Computed values

Calculations on the (010) surface plane of RuMoNb3 in Cmcm, No. 63 (16.1-Å-thick slab) with r²SCAN yield a work function Φ of 4.02 eV.
With r²SCAN, we obtain for the (100) surface plane of La2CaAs2 in P4/mbm, No. 127 (12.0-Å-thick slab) a work function Φ of 3.13 eV.
Calculations on the (100) surface plane of Mn2V6Ti in C2/m, No. 12 (8.8-Å-thick slab) with r²SCAN yield a work function Φ of 4.07 eV.
Calculations on a (100) film of YTi2Ir2 (about 8 Å thick (on the ordered crystal's own axes), with Co for the outermost Ir) with PBEsol yield a work function Φ of 3.39 eV.
With HSE06, we obtain for the (010) surface plane of VTi2WC4 in C2/m, No. 12 (7.5-Å-thick slab) a work function Φ of 4.05 eV.
With HSE06, we obtain for the (010) surface plane of Pd2Se3 in Pbcn, No. 60 (9.8-Å-thick slab) a work function Φ of 5.65 eV.
Calculations on the (110) surface plane of Zn4Ag3Pt in P4/mmm, No. 123 (8.2-Å-thick slab) with HSE06 yield a work function Φ of 4.49 eV.
With r²SCAN, we obtain for the (110) surface of Nb5Mo4 in I4/mmm (20.4 Å film) a work function Φ of 4.53 eV.
Calculations on the (001) surface plane of Sn6Ru4Ca in I-42m, No. 121 (14.7-Å-thick slab) with r²SCAN+SOC yield a work function Φ of 4.66 eV.
With OFR2, we obtain for the (010) surface of ZrNiGe in Pnma (7.7 Å film) a work function Φ of 4.21 eV.
With TASK, we obtain for neutral S_Sb (site 3 of 4) in a sheet of ordered Sb2S0.5Te2.5 (supercell of 20 atoms) (remark: doubtful) a work function Φ of 4.90 eV.
Calculations on the (11-20) surface plane of AlCu2Ni in R3m, No. 160 (7.9-Å-thick slab) with PBEsol yield a work function Φ of 4.32 eV.
With r²SCAN, we obtain for the (100) surface plane of Nb2CN in Imm2, No. 44 (8.9-Å-thick slab) a work function Φ of 4.04 eV.
With vdW-DF2, we obtain for a thin (100)-oriented layer of AlGa3Zr3 (~10 Å thick, indexed on the ordered crystal's axes) a work function Φ of 4.05 eV.
With r²SCAN, we obtain for the (11-20) surface plane of NiFe2Mn in P-6m2, No. 187 (7.3-Å-thick slab) (remark: doubtful) a work function Φ of 3.96 eV.
With PBEsol, we obtain for the (010) surface of Ta3W2C5 in Immm (6.6 Å film) a work function Φ of 3.85 eV.
With r²SCAN, we obtain for the (11-20) surface of LaYZn2In2 in P-3m1 (9.3 Å film) a work function Φ of 3.68 eV.
With PBEsol, we obtain for the (100) surface plane of YMg5Ca2 in I4/mmm, No. 139 (13.3-Å-thick slab) a work function Φ of 3.36 eV.
With r²SCAN+D3(BJ)+SOC, we obtain for neutral S_Se (site 2 of 5) in a sheet of TaHf2SSe5 (supercell of 27 atoms) a work function Φ of 4.95 eV.
Calculations on the (110) surface plane of InMg2Ba6 in Fmmm, No. 69 (11.2-Å-thick slab) with PBEsol yield a work function Φ of 2.47 eV.
With r²SCAN, we obtain for the (11-20) surface plane of AlCu6 in R-3m, No. 166 (5.2-Å-thick slab) (remark: doubtful) a work function Φ of 4.30 eV.
With HSE06, we obtain for the (101) surface plane of SnCu2Sc2 in P4/mbm, No. 127 (9.3-Å-thick slab) a work function Φ of 3.39 eV.
With r²SCAN+SOC, we obtain for the (11-20) surface plane of AlHf4C2Te in P-6m2, No. 187 (8.4-Å-thick slab) a work function Φ of 3.65 eV.
With r²SCAN+D4, we obtain for Cd_Ga (next to 1 Ga and 3 Se) in a sheet of Ga3TeSeS (substitution level 1/18) (remark: doubtful: the k-mesh, or the interpolation on it, may be too coarse) a work function Φ of 5.42 eV.